Calculated properties

* CdBe3SSe3 (R3m), neutral vacant cadmium site, 32-atom cell: DFT (PBEsol) (remark: doubtful: the moment doesn't fit the electron count, so bands are partly filled on this k-mesh) cell spin magnetic moment 0.886 μ_B, highest spin moment of any atom 0.151 μ_B